Compound & Space group & Functional & Remark & net magnetic moment μ [μ_B/atom] \\
\hline
ZnMgO$_2$ & P4/mmm & r2SCAN & - & 0.00 \\
MnWO4 & C2/m & r²SCAN+U & - & 0.00 \\
Mo$_8$Al$_3$N$_{16}$ & P2/m & r2SCAN & - & 0.00 \\
Mo$_2$Ta$_7$RbN$_{10}$ & P$\bar{6}$m2 & PBEsol & - & 0.00 \\
Sn$_5$Ni$_5$Na$_9$O$_{19}$ & P1 & r²SCAN+U & - & 0.00 \\
Sn$_8$Ni$_9$Zr$_8$ & F$\bar{4}$3m & r2SCAN & - & 0.00 \\
VK$_2$SbSe$_2$S$_3$ & P2$_1$/m & optB86b-vdW & - & 0.00 \\
Sc8C3O6 & P-31m & r2SCAN & - & 0.00 \\
Tl23Cu8TcBr48 & P-1 & r²SCAN+U+rVV10 & the magnetic order is undecided & 0.04 \\
Hf$_7$Cu$_4$S$_{16}$ & R$\bar{3}$m & r2SCAN & - & 0.00 \\
ScZrFe2RuAl & Cmc21 & r2SCAN & - & 0.00 \\
CoNi$_3$Te$_8$ & P2/m & r2SCAN & the magnetic order is undecided & 0.00 \\
Zr$_8$O$_7$NS$_8$ & P$\bar{4}$m2 & r2SCAN & - & 0.00 \\
CoPdPt2 & P4/mmm & r2SCAN & - & 0.77 \\
Ir10Pt2Au16Be10Cd2Al5 & I4/m & r2SCAN & - & 0.00 \\
Fe$_2$O$_{13}$N$_4$ & Fdd2 & r²SCAN+U+rVV10 & - & 0.00 \\